Calculated properties

Crystal, System, Method, Remark, Result
adsorbate-free (111) surface of CoSi2 with Si/Co/Si as its top three atomic layers, "surface Co atom (bonded to 7 Si, and to Cl of the adsorbate; 0.5 Å below the adsorbate-free surface's top heavy atom) beside reacted ZrCl4 (split into Cl3Zr (on Co and Si) and Cl (on Co and Si)), adsorbed at a surface density of 0.91 × 10¹⁴ per cm²", PBEsol ΔSCF on r²SCAN+rVV10 geometries, "its lab check passed, but had no case like this; its calibration, in a metal, may not carry over; other products may be lower", "Co 2p3/2 BE (vs. E_F, one-point calibration to experiment) 778.34 eV"
uncovered (0001) face of cobalt, "surface Co atom (bonded to 9 Co, and to S of the adsorbate; 0.1 Å above the adsorbate-free surface's top heavy atom; one of 3 alike) beside reacted EtSH (split into C2H5S (on Co) and H (on Co)), adsorbed at a surface density of 1.19 × 10¹⁴ per cm²", RPBE ΔSCF on r²SCAN+rVV10 geometries, "its lab check passed, but had no case like this; its calibration, in a metal, may not carry over; other products may be lower; about the mean of a spin-split line", "Co 2p3/2 BE (vs. E_F, one-point calibration to experiment) 778.19 eV"
amorphous SiO2 with 4.1 OH groups/nm², "Co atom (in a molecule with no bond to the surface; bonded to 5 C and Co; one of 2 alike) of intact adsorbed dicobalt hexacarbonyl tert-butylacetylene, adsorbed at a surface density of 0.69 × 10¹⁴ per cm²", r²SCAN ΔSCF on r²SCAN+rVV10 geometries, "its lab check passed, but had no case like this; one small patch, and a learned potential made the glass; the surface is metastable, as it has a lower form; its calibration, in a metal, may not carry over; less sure for a transition metal in a compound", Co 2p3/2 XPS peak position on a binding-energy scale zeroed at the adsorbate-free surface's vacuum level and calibrated with one measured line 786.21 eV
"bare, unpassivated (110) RuAl", "Co atom (bonded to 3 C and N, and to 2 Al and Ru of the surface) of intact adsorbed Co(CO)3(NO), adsorbed at a surface density of 1.00 × 10¹⁴ per cm²", PBEsol ΔSCF on r²SCAN+rVV10 geometries, "its lab check passed, but had no case like this; its calibration, in a metal, may not carry over; at best metastable, as a reacted form is lower; less sure for a transition metal in a compound", "Co 2p3/2 BE (vs. E_F, one-point calibration to experiment) 779.04 eV"
gaseous tricarbonyl(nitrosyl)cobalt (Co(CO)3(NO)), "Co atom (bonded to N and 3 C), isolated molecule", HSE06 ΔSCF on r²SCAN+rVV10 geometries, "its calibration, in a metal, may not carry over; less sure for a transition metal in a compound", "Co 2p3/2 binding energy (referenced to the vacuum level, calibrated to one measured line) 787.56 eV"
clean (0001)-oriented α-Al2O3 surface, "Co atom (bonded to 7 C) of intact adsorbed CoCp(CO)2, adsorbed at a surface density of 0.73 × 10¹⁴ per cm²", r²SCAN ΔSCF on r²SCAN+rVV10 geometries, "its lab check passed, but had no case like this; its calibration, in a metal, may not carry over; less sure, as electrons probably drifted into a level that the hole pulls down; less sure for a transition metal in a compound", Co 2p3/2 XPS peak position on a binding-energy scale zeroed at the adsorbate-free surface's vacuum level and calibrated with one measured line 787.06 eV
uncovered (111) face of rhodium, "Co atom (in C6H5CoO; bonded to 6 C, and to 2 Rh of the surface) of the adsorbed product of the step CoCp(CO)2 → Co(C5H5)(CO)* + CO*, adsorbed at a surface density of 1.01 × 10¹⁴ per cm²", r²SCAN ΔSCF on r²SCAN+rVV10 geometries, "its lab check passed, but had no case like this; its calibration, in a metal, may not carry over; the product may have lower forms; less sure for a transition metal in a compound", "Co 2p3/2 BE (vs. E_F, one-point calibration to experiment) 778.72 eV"